Simulation summary

| formula | case | method | remark | titanium 2p3/2 core-electron binding energy shift (ΔCEBE) from the same level in the substrate [eV] |
|---|---|---|---|---|
| surface-hydroxylated anatase TiO2(001) (4.7 OH_t/nm²) | surface Ti atom (bonded to 5 O, and to O of the adsorbate; 1.6 Å below the adsorbate-free surface's top heavy atom) beside the adsorbed product of the step OH* + HCOOH → O2CH* + H2O, θ = 0.78 nm⁻² | HSE06 ΔSCF on r2SCAN+rVV10 geometries | the real surface's full reconstruction is left out; the product may have lower forms; less sure for a transition metal in a compound | 0.12 |